Compound & Symmetry & System & Functional & Remark & Result \\
\hline
wurtzite ZnO & P63mc & Ga on Zn's site, charge +1, no free-carrier scattering, averaged over directions & HSE06 (partly with r2SCAN force constants) + T-matrix and Boltzmann transport & the same calculation in r2SCAN missed its lab check on dopants that give free carriers; the defect's scattering is probably a little low & κ$_{lat}$(300 K) at a defect concentration of 1×10¹⁷ cm⁻³ 54.1 W/(m·K); phonon thermal conductivity at room temperature and a defect density of 1 × 10¹⁸ cm⁻³ 54.1 W/(m·K); lattice thermal conductivity at room temperature for a defect concentration of 1 × 10¹⁹ cm⁻³ 53.7 W/(m·K); κ$_{ph}$ (T = 300 K, N$_{def}$ = 1 × 10²⁰ cm⁻³) 50.0 W/(m·K); κ$_L$ at room temperature with 1 × 10²¹ defects/cm³ 33.6 W/(m·K) \\
diamond-cubic germanium & Fd$\bar{3}$m, no. 227 & substitutional In dopant (In$_{\mathrm{Ge}}$), q = -1, without phonon-carrier scattering & PBEsol (partly with r2SCAN force constants) + T-matrix and Boltzmann transport & the same calculation in r2SCAN missed its lab check on dopants that give free carriers; the host's gap nearly or wholly closes in this functional & κ$_{lat}$(300 K) at a defect concentration of 1×10¹⁷ cm⁻³ 49.9 W/(m·K); phonon thermal conductivity at room temperature and a defect density of 1 × 10¹⁸ cm⁻³ 49.5 W/(m·K); lattice thermal conductivity at room temperature for a defect concentration of 1 × 10¹⁹ cm⁻³ 46.7 W/(m·K); κ$_{ph}$ (T = 300 K, N$_{def}$ = 1 × 10²⁰ cm⁻³) 36.6 W/(m·K); κ$_L$ at room temperature with 1 × 10²¹ defects/cm³ 20.8 W/(m·K) \\
3C-carborundum & - & W-on-C substitution (W$_{\mathrm{C}}$), q = +4, W relaxed off-site to a vacancy–interstitial-like geometry, no electron–phonon scattering, defect density 1e20 cm⁻³ & r2SCAN + T-matrix and Boltzmann transport & this method missed its lab check on dopants that give free carriers; may not be converged in the phonon mesh & κ$_L$ (300 K, defect mass perturbation only) 168 W/(m·K) \\
C & Fd-3m & Ge on C's site, neutral & PBEsol (partly with r2SCAN force constants) + T-matrix and Boltzmann transport & the same calculation in r2SCAN missed its lab check; rough, as it's largely extrapolated to long waves & κ$_L$ at room temperature with 1 × 10²¹ defects/cm³ 170 W/(m·K) \\
α-gallium sesquioxide & - & F-on-O substitution (F$_{\mathrm{O}}$), charge state +1, free-carrier scattering neglected, defect concentration 1 × 10²⁰ cm⁻³, directionally averaged & r2SCAN + T-matrix and Boltzmann transport & this method missed its lab check on dopants that give free carriers; the defect's scattering is probably a little low & lattice thermal conductivity at room temperature with a boundary scattering length of 20 nm 5.80 W/(m·K); lattice thermal conductivity at room temperature with a boundary scattering length of 100 nm 9.00 W/(m·K); lattice thermal conductivity at room temperature with a boundary scattering length of 1000 nm 13.3 W/(m·K) \\
wurtzite aluminium nitride & P6$_3$mc, no. 186 & Ge-on-Al substitution (Ge$_{\mathrm{Al}}$), N$_{defect}$ = 1e20 cm^-3, charge state +1, free-carrier scattering omitted & PBEsol (partly with r2SCAN force constants) + T-matrix and Boltzmann transport & the same calculation in r2SCAN missed its lab check on dopants that give free carriers; the defect's scattering is probably a little low & 300 K lattice thermal conductivity k$_{⊥c}$ 175 W/(m·K); c-axis lattice thermal conductivity κ$_L$ at room temperature 170 W/(m·K) \\
cubic boron monoarsenide & F$\bar{4}$3m, no. 216 & Cl-on-As substitution (Cl$_{\mathrm{As}}$), neutral defect with 2 unpaired electrons, concentration 1 × 10²⁰ cm⁻³ & HSE06 (partly with r2SCAN force constants) + T-matrix and Boltzmann transport & the same calculation in r2SCAN missed its lab check; leaves out scattering by the defect's spin or reorientation; from a small supercell, whose images affect the defect strongly & lattice thermal conductivity at room temperature with a boundary scattering length of 20 nm 18.3 W/(m·K); lattice thermal conductivity at room temperature with a boundary scattering length of 100 nm 44.6 W/(m·K); lattice thermal conductivity at room temperature with a boundary scattering length of 1000 nm 78.8 W/(m·K) \\
beta-trisilicon tetranitride & P6$_3$/m, no. 176 & As-on-Si substitution (As$_{\mathrm{Si}}$), charge state +1, free-carrier scattering neglected, defect concentration 1 × 10²⁰ cm⁻³, directionally averaged & PBEsol (partly with r2SCAN force constants) + T-matrix and Boltzmann transport & the same calculation in r2SCAN missed its lab check on dopants that give free carriers; the defect's scattering is probably a little low; this method makes the pure crystal's conductivity far too high & κ$_{lat}$ at room temperature with the defect modeled as a pure force-constant perturbation 150 W/(m·K) \\
IGZO & R3m, no. 160 & P-on-Ga substitution (P$_{\mathrm{Ga}}$), modeled as ordered, 1 x 10^20 defects per cm^3 of charge +2, ignoring phonon scattering by free carriers, mean over all directions & PBEsol (partly with r2SCAN force constants) + T-matrix and Boltzmann transport & the same calculation in r2SCAN missed its lab check on dopants that give free carriers; the real, disordered material conducts heat much less well & κ$_L$ (300 K, defect mass perturbation only) 22.8 W/(m·K) \\
MgO & Fm-3m & Au on Mg's site, charge -1, no free-carrier scattering, 1e20 defects/cm³ & HSE06 (partly with r2SCAN force constants) + T-matrix and Boltzmann transport & the same calculation in r2SCAN missed its lab check on dopants that give free carriers; the defect's scattering is probably a little low; may not be converged in the phonon mesh & lattice thermal conductivity at room temperature with a boundary scattering length of 20 nm 16.6 W/(m·K); lattice thermal conductivity at room temperature with a boundary scattering length of 100 nm 25.5 W/(m·K); lattice thermal conductivity at room temperature with a boundary scattering length of 1000 nm 32.2 W/(m·K) \\
wurtzite indium mononitride & - & Ge-on-In substitution (Ge$_{\mathrm{In}}$), charge state +1, free-carrier scattering neglected, defect concentration 1 × 10²⁰ cm⁻³, directionally averaged & HSE06 (partly with r2SCAN force constants) + T-matrix and Boltzmann transport & the same calculation in r2SCAN missed its lab check on dopants that give free carriers & κ$_L$ (300 K, defect mass perturbation only) 98.6 W/(m·K) \\
diamond cubic elemental silicon & Fd$\bar{3}$m, no. 227 & Na interstitial (Na$_{\mathrm{i}}$), N$_{defect}$ = 1e20 cm^-3, charge state +1, free-carrier scattering omitted & HSE06 (partly with r2SCAN force constants) + T-matrix and Boltzmann transport & the same calculation in r2SCAN missed its lab check on dopants that give free carriers & lattice thermal conductivity at room temperature with a boundary scattering length of 20 nm 13.7 W/(m·K); lattice thermal conductivity at room temperature with a boundary scattering length of 100 nm 29.0 W/(m·K); lattice thermal conductivity at room temperature with a boundary scattering length of 1000 nm 57.0 W/(m·K) \\
ZB gallium monoarsenide & - & Cu-on-Ga substitution (Cu$_{\mathrm{Ga}}$), q = -2, without phonon-carrier scattering & r2SCAN + T-matrix and Boltzmann transport & this method missed its lab check on dopants that give free carriers; the defect's scattering is probably a little low; the change in the bonds probably reaches beyond the atoms calculated & κ$_{lat}$(300 K) at a defect concentration of 1×10¹⁷ cm⁻³ 42.6 W/(m·K); phonon thermal conductivity at room temperature and a defect density of 1 × 10¹⁸ cm⁻³ 42.5 W/(m·K); lattice thermal conductivity at room temperature for a defect concentration of 1 × 10¹⁹ cm⁻³ 41.5 W/(m·K); κ$_{ph}$ (T = 300 K, N$_{def}$ = 1 × 10²⁰ cm⁻³) 35.0 W/(m·K); κ$_L$ at room temperature with 1 × 10²¹ defects/cm³ 20.2 W/(m·K) \\
α-aluminum(III) oxide & R$\bar{3}$c, no. 167 & Cl-on-O substitution (Cl$_{\mathrm{O}}$), N$_{defect}$ = 1e20 cm^-3, charge state +1, free-carrier scattering omitted & r2SCAN + T-matrix and Boltzmann transport & this method missed its lab check on dopants that give free carriers; the defect's scattering is probably a little low & 300 K lattice thermal conductivity k$_{⊥c}$ 33.5 W/(m·K); c-axis lattice thermal conductivity κ$_L$ at room temperature 34.9 W/(m·K) \\
zinc-blende boron monophosphide & F$\bar{4}$3m, no. 216 & Cl-on-P substitution (Cl$_{\mathrm{P}}$), N$_{defect}$ = 1e20 cm^-3, charge state +2, free-carrier scattering omitted & PBEsol (partly with r2SCAN force constants) + T-matrix and Boltzmann transport & the same calculation in r2SCAN missed its lab check on dopants that give free carriers; from a small supercell, whose images affect the defect strongly & lattice thermal conductivity at room temperature with a boundary scattering length of 20 nm 26.7 W/(m·K); lattice thermal conductivity at room temperature with a boundary scattering length of 100 nm 58.7 W/(m·K); lattice thermal conductivity at room temperature with a boundary scattering length of 1000 nm 97.0 W/(m·K) \\
3C-gallium monophosphide & - & Ta-on-Ga substitution (Ta$_{\mathrm{Ga}}$), neutral defect with 2 unpaired electrons, concentration 1 × 10²⁰ cm⁻³ & r2SCAN + T-matrix and Boltzmann transport & this method missed its lab check; leaves out scattering by the defect's spin or reorientation & κ$_L$ (300 K, defect mass perturbation only) 37.3 W/(m·K); κ$_{lat}$ at room temperature with the defect modeled as a pure force-constant perturbation 67.7 W/(m·K) \\